Calculated properties

| compound | system | functional | remark | result |
|---|---|---|---|---|
| interstitial Mg in Si-rich a-SiN:H (13 at.% H) | EF = Eg/2 above the VBM | HSE06 on r²SCAN geometries | not checked against measurements; the glass is a bond-switching model; no lower charge was tried | ground-state charge state 0.00 e |
| aqueous cleavage of the Si-O bond of Si(OH)3-OCH3 (a cluster model of deposited SiO2) by HF with H3O⁺ | 1 M pre-complexed etchant, +3 explicit H2O, associative route | ωB97M-V/C-PCM//B3LYP-D4 | this method missed its lab check | ΔGRC relative to isolated reactants (T = 25 °C) 23.6 kJ mol⁻¹; Gibbs free energy of the first transition state (Si-F bond formation and 3 H transfers) relative to the separated reactants at 25 °C 61.9 kJ mol⁻¹; ΔGIM relative to the sum of the isolated reactants (adduct intermediate, T = 25 °C) 8.1 kJ mol⁻¹; Gibbs energy at 25 °C of the second transition state, where the silicon–oxygen bond breaks, referenced to infinitely separated reactants 8.4 kJ mol⁻¹; G_rel of the product complex (25 °C, reference: infinitely separated reactants) -12.2 kJ mol⁻¹ |